alpha-TiNBr (Pmmn, orthorhombic) was studied in r²SCAN+rVV10, where its computed smallest direct gap equals 0.864 eV.
Within PBE, a zinc substitutional on copper in tetragonal CuCr2S4 (I4_1/amd, tetragonal) (1 in 4) is found to have a lattice constant a of 6.998 Å, a lattice constant c of 9.890 Å, a mean distance from the doped site to its 4 nearest neighbours of 2.327 Å and a change in volume per atom of 1.431 %.
Within PBEsol, Nb substituting for Ta in TaN (P-6m2) (under -2.4% of biaxial strain in the (0001) plane, 1 in 18) is found to have a substitution energy of 0.00 eV.
Within r²SCAN+D4, hexagonal ordered GaTe0.5Se0.5 (P-6m2, hexagonal) is found to have a hole mass (harmonic mean over directions) of 0.235 m_e, a shear modulus (Hill average) of 17.18 GPa, a Young's modulus (Hill average) of 42.61 GPa, an elastic constant C11 of 89.22 GPa, an elastic constant C12 of 22.44 GPa and an elastic constant C13 of 8.39 GPa.